K2NbSbO6 [Fm-3m, cubic] was studied in r²SCAN, where its electronic permittivity equals 4.48, its lowest optical vibration at Γ equals 155 cm⁻¹, its highest vibration at Γ, with the longitudinal shift equals 864 cm⁻¹ and its mean frequency of the polar vibrations equals 271 cm⁻¹.